Calculations on beta-MoNi₄ ((001) in-plane biaxial strain of +1.5%) with r2SCAN yield a DOS near E_F (about ±0.2 eV) of 0.954 states/eV per atom, an energy difference ΔE with respect to the unstrained lattice of 3.753 meV atom⁻¹ and a ⟨σ_∥⟩ (tension positive) of 3.628 GPa.
Calculations on Ag1 Ge1 Hg1 Na1 S1 Se3 (P1) with HSE06 yield a mean atomic volume of 26.8 Å³/atom.
Calculations on HfSi6C2Ge5 (R3m) with MACE-MPA-0 (machine-learned potential) yield a mean atomic volume of 19.1 Å³/atom.
With vdW-DF-cx, we obtain for Au3 Li1 (P4/mmm) (remark: doubtful) a mean Fermi speed of 9.995 10⁵ m/s.
With HSE06, we obtain for O4 Sn1 W1 (Pnna) ((100)-plane biaxial strain: +2.25%, cell clamped out of plane) an energy difference ΔE with respect to the unstrained lattice of 8.198 meV atom⁻¹ and a ⟨σ_∥⟩ (tension positive) of 4.037 GPa.
With MACE-MPA-0 (machine-learned potential), we obtain for Gd1 N1 Sn1 (P4/nmm) a min. optical phonon freq. at Γ (imag. as negative) of 10.69 cm⁻¹.
With r2SCAN+rVV10, we obtain for RuPt (P4/mmm) (on the lattice of FePt) a calculated E_gap of 0.00 eV.
With PBEsol, we obtain for Be2 N3 P1 (Cmc2₁) (+1.5% [001] uniaxial strain, lateral dimensions fixed) an energy difference ΔE with respect to the unstrained lattice of 2.995 meV atom⁻¹ and a uniaxial stress (tension positive) of 8.104 GPa.
With PBEsol, we obtain for N6 Ta2 Ti1 V3 (P3m1) (using the TiTa₂Nb₃N₆ cell parameters) a DOS near E_F (about ±0.4 eV) of 0.364 states/eV per atom, an electron spin polarization in an energy window around E_F of -8.34 % and a highest spin magnetic moment among all atomic sites of 0.390 Bohr magnetons.
Calculations on InSb3Se4Te2 (R3m) with LDA yield a mean atomic volume of 26.9 Å³/atom.
Calculations on Ca2 Sr1 Te3 (P3̄m1) with PBEsol yield a c13 of 27.37 GPa, a c33 of 62.01 GPa, a c44 of 31.74 GPa, a ν_VRH of 0.244, a polycrystalline longitudinal sound velocity of 3.905 km/s and a v_t (polycrystal) of 2.272 km/s.
Calculations on Au3 Zn2 (I4/mmm) with r2SCAN yield a min. optical phonon freq. at Γ (imag. as negative) of 48.68 cm⁻¹.
Calculations on monoclinic Ga2S3 (Cc) (+2.4% biaxial strain in the (001) plane) with WC yield a calculated lowest direct band-gap energy E_dir of 1.652 eV. As measured, unstrained Ga2S3 (Cc) has a band gap of 3.2 eV.
With r2SCAN, we obtain for Li6YLuSb4 (C2/m) a mean atomic volume of 21.0 Å³/atom.
With HSE06, we obtain for Ag4 Ca1 Pd1 (F4̄3m) a formation energy from the elements of -0.22 eV atom⁻¹.
Calculations on N3 Rb1 (R3̄m) with PBEsol yield a static ε_r of 4.5.
With PET-OMAD-S (machine-learned potential), we obtain for Ge1 Si7 (P4̄m2) a mean atomic volume of 20.3 Å³/atom.
Calculations on Cd2 Hg1 S1 Se3 Zn1 (Pmm2) with M06-SX yield a calculated E_gap of 1.29 eV.
Calculations on zinc blende ZnTe (strained +3% in shear between [001] and [110]) with Stillinger-Weber (force field) yield an energy difference ΔE with respect to the unstrained lattice of 1.831 meV atom⁻¹ and a shearing stress (τ) of 0.695 GPa.
With PBEsol, we obtain for Ba2 Cs1 I1 O6 (R3) an arithmetic mean of the Voigt and Reuss shear moduli of 18.21 GPa, a polycrystalline Young's modulus (Hill) of 48.05 GPa, a c11 of 66.05 GPa, a c12 of 21.82 GPa, a c13 of 36.26 GPa and a c33 of 88.55 GPa.
Calculations on Pd2Si (I4/mmm) with PBEsol yield a formation energy from the elements of -0.59 eV atom⁻¹. When Pd2Si (P-62m) is measured, the formation enthalpy is -240 kJ/mol (298 K).
With LAK, we obtain for MgCu2SnS4 (P-42m) (remark: doubtful: it includes the strain energy of another functional's geometry) a formation energy from the elements of -0.81 eV atom⁻¹.
Calculations on Al1 F6 Sb1 (R3̄) with r2SCAN (remark: without LO-TO splitting) yield a highest-frequency Γ mode without LO–TO splitting of 595 cm⁻¹.
With LDA, we obtain for Hf1 S1 Se3 Ti1 (C2) (remark: doubtful: it includes the strain energy of another functional's geometry) a formation energy from the elements of -1.38 eV atom⁻¹.
With r2SCAN, we obtain for Cd1 Pb3 Se6 Sn2 (Amm2) a min. optical phonon freq. at Γ (imag. as negative) of -70.18 cm⁻¹.
Calculations on Hf1 Pd2 Sr1 (P4/mmm) with HSEsol yield a mean atomic volume of 21.3 Å³/atom.
Calculations on A15 Nb3Pt (Pm-3n) with r2SCAN yield a compression modulus of 218 GPa.
With r2SCAN, we obtain for Cd1 Cu2 S1 Se3 Si1 (Cm) (-0.8% [100] uniaxial strain) (remark: without LO-TO splitting) a highest-frequency Γ mode without LO–TO splitting of 463 cm⁻¹.
Calculations on Au1 Hf1 Pt2 (P4/mmm) (using the HfPt₂Ni cell parameters) with MACE-MPA-0 (machine-learned potential) (remark: without LO-TO splitting) yield a highest-frequency Γ mode without LO–TO splitting of 209 cm⁻¹.
Calculations on Ac1 Hg1 I1 O6 (P312) ((0001) in-plane biaxial strain of -3%) with SCAN+rVV10 yield a mean atomic volume of 15.2 Å³/atom.
With HSE06, we obtain for CsRbGeCl4 (I4mm) (-1% uniaxial strain along [110]) a min. optical phonon freq. at Γ (imag. as negative) of -122.1 cm⁻¹.
With r2SCAN, we obtain for Mo1 Ti1 (Cmmm) a density of 7.532 g/cc, a mean nearest-neighbor separation of 2.663 Å, an a of 3.180 Å, a cell length b of 4.666 Å, a lattice parameter c of 4.274 Å and an avg. NN distance at the Ti site (8 neighbors) of 2.743 Å.